Computed values

Calculations on a neutral Nb antisite on the Ta site (NbTa) (6-fold site) in N3NbTa2 (P-6, #174) (36-atom cell, μi = μi(pure element)) with revPBE (remark: doubtful: it includes the strain energy of another functional's geometry) yield a formation energy of 0.0 eV.
Calculations on a neutral Ir antisite on the Cu site (IrCu) in Al4CuIr (I422, #97) (24-atom cell, μi = μi(pure element)) with PET-OMat-S (machine-learned potential) yield a formation energy of -0.9 eV.
With optB88-vdW, we obtain for a neutral N vacancy (VN) in AlBNP (R3m, #160) (28-atom cell, μi = μi(pure element)) (remark: doubtful: it includes the strain energy of another functional's geometry) a formation energy of 5.5 eV.
Calculations on a neutral Si-on-Pt antisite in PtSi4 (P4/nbm) (40-atom cell, Si-rich) with DFT (PBE) (remark: doubtful) yield a formation energy of 2.6 eV.
With DFT (r2SCAN), we obtain for a neutral Ge vacancy (VGe) in GeSi3W2 (Amm2, #38) (36-atom cell, μi = μi(pure element)) a formation energy of 1.8 eV.
With SevenNet-l3i5 (machine-learned potential), we obtain for a neutral O interstitial defect (O_i) in GeRu2Zn (P4/mmm, #123) (32-atom cell, μi = μi(pure element)) a formation energy of -0.5 eV.
With DFT (r2SCAN), we obtain for a neutral Mg vacancy (VMg) in MgO5Zn4 (R-3m, #166) (40-atom cell, μi = μi(pure element)) a formation energy of 7.7 eV.
Calculations on a neutral N vacancy (VN) (next to 1 Sc and 5 Y) in N5Sc3Y2 (I4/mmm, #139) (50-atom cell, μi = μi(pure element)) with DFT (PBE) yield a formation energy of 3.0 eV.
With revTPSS, we obtain for a neutral Ge antisite on the Si site (GeSi) (site 2 of 9) in GeSi9 (Cm, #8) (supercell size: 30 atoms, chemical potential limit: Ge-rich) (remark: doubtful: it includes the strain energy of another functional's geometry) a formation energy of 0.1 eV.
Calculations on a neutral Si vacancy (VSi) (site 3 of 8) in GeSi2 (P3m1, #156) (supercell size: 36 atoms, chemical potential limit: Si-rich) with PET-OMAD-S (machine-learned potential) yield a formation energy of 2.6 eV.
Calculations on a neutral O interstitial defect (O_i) in GaZr2 (I4/mcm, #140) (supercell size: 24 atoms, chemical potential limit: Zr-rich) with DFT (PBE) (remark: doubtful: it includes the strain energy of another functional's geometry) yield a formation energy of -4.8 eV.
Calculations on a neutral N vacancy (VN) (site 4 of 4) in Ge3N8Si3 (C2, #5) (28-atom cell, μi = μi(pure element)) with SevenNet-0+D3(BJ) (machine-learned potential) yield a formation energy of 4.0 eV.
With DFT (PBEsol), we obtain for a neutral Ti antisite on the Hf site (TiHf) (site 1 of 4) in C2Hf4N3Ti (Cm, #8) (30-atom cell, μi = μi(pure element)) a formation energy of 0.3 eV.
Calculations on a neutral N vacancy (VN) in α-zirconium nitride bromide (24-atom cell, μi = μi(pure element)) with r2SCAN+D3(BJ) yield a formation energy of 4.2 eV.
With DFT (PBE), we obtain for a neutral Mo antisite on the Te site (MoTe) (next to 3 Mo) in MoSe2Te2W (P3m1, #156) (24-atom cell, μi = μi(pure element)) (remark: doubtful: it includes the strain energy of another functional's geometry) a formation energy of 4.0 eV.
With DFT (PBEsol), we obtain for a neutral P antisite on the Cl site (PCl) in ClFeP (Pmn21, #31) (24-atom cell, μi = μi(pure element)) (remark: doubtful: it includes the strain energy of another functional's geometry) a formation energy of 0.9 eV.
Calculations on a neutral Cu interstitial defect (Cu_i) in GaIn3P4 (P-4m2, #115) (biaxially strained by +1.6% in the (001) plane (ordered-cell indices), supercell of 32 atoms, chemical potentials of the pure elements) with DFT-LDA (remark: doubtful: it includes the strain energy of another functional's geometry) yield a formation energy of 1.1 eV.
With rSCAN, we obtain for a neutral Pd antisite on the Ag site (PdAg) in AgPd2Sn2 (P3m1, #156) (30-atom cell, μi = μi(pure element)) (remark: doubtful: it includes the strain energy of another functional's geometry) a formation energy of -0.5 eV.
Calculations on a neutral Mo vacancy (site 2 of 2) in δ-MoN (P63mc) (32-atom cell, N-rich) with DFT (PBEsol) (remark: doubtful: it includes the strain energy of another functional's geometry) yield a formation energy of 0.0 eV.
Calculations on a neutral Te vacancy in Na4Ag4SeSTe2 (I4mm) (24-atom cell, from the pure elements) with DFT-LDA (remark: doubtful: it includes the strain energy of another functional's geometry) yield a formation energy of 2.1 eV.
Calculations on a neutral Zr vacancy (VZr) in HZO (P-4m2, #115) (24-atom cell, μi = μi(pure element)) with DFT (PBE) (remark: doubtful: it includes the strain energy of another functional's geometry) yield a formation energy of 15.7 eV.
With MACE-MPA-0 (machine-learned potential), we obtain for a neutral Mo antisite on the Si site (MoSi) in molybdenum disilicide (Fmmm, #69) (in-plane strain: +0.75% biaxial, plane: (110), cell size: 27 atoms, μ_Si at the Si-rich limit) a formation energy of 4.0 eV.
With DFT (PBEsol), we obtain for a neutral Cu vacancy (VCu) in fluorite-type Al2Cu (Fm-3m, #225) (supercell size: 24 atoms, chemical potential limit: Al-rich) a formation energy of 1.1 eV.
With DFT (PBEsol), we obtain for a neutral Hf vacancy (VHf) (8-fold site) in Hf3O8Ti (I-42m, #121) (24-atom cell, μi = μi(pure element)) a formation energy of 17.1 eV.